DFT results

crystal & symmetry & method & result \\
\hline
Cl$_7$IrNa$_3$ & Cm & r²SCAN+rVV10 & Curie Weiss temperature -0.62 K \\
H$_6$NaO$_{14}$S$_2$V$_3$ & R-3m & r²SCAN with spin–orbit coupling & orbital moments (spins along c, V) -0.015 μB; orbital moments (spins along a, V) -0.035 μB \\
C$_6$H$_8$Be$_2$F$_6$N$_4$ & C2/c & r²SCAN+rVV10 & mean Bader charge (Be) 1.78 e; mean Bader charge (C) 0.35 e; mean Bader charge (N) -0.85 e; mean Bader charge (H) 0.39 e; mean Bader charge (F) -0.88 e \\
Ag$_3$KS$_2$ & Fd-3m & r2SCAN & electrons per atom (filled shells, K 3p) 6.0; band centre from the valence band top (filled shells, K 3p) -13.21 eV; electrons per atom (filled shells, Ag 4d) 9.8; band centre from the valence band top (filled shells, Ag 4d) -3.53 eV; electrons per atom (filled shells, S 3p) 5.0; band centre from the valence band top (filled shells, S 3p) -2.33 eV \\
PdSrZn$_{11}$ & C2/m & r2SCAN & electrons per atom (filled shells, Pd 4d) 9.6; band centre from the Fermi level (filled shells, Pd 4d) -3.52 eV; electrons per atom (filled shells, Zn 3d) 10; band centre from the Fermi level (filled shells, Zn 3d) -7.62 eV \\
H$_2$I$_3$Pu & P-1 & r²SCAN+rVV10 & other spins edge below the valence band top 0.77 eV; other spins edge above the conduction band bottom 1.62 eV \\
ErRbTe$_4$ & P4/nbm & r²SCAN+rVV10 & formation energy -1.1 eV/atom \\
Br$_4$Mn & P2/c & HSE06 & calculated least direct gap 0.69 eV \\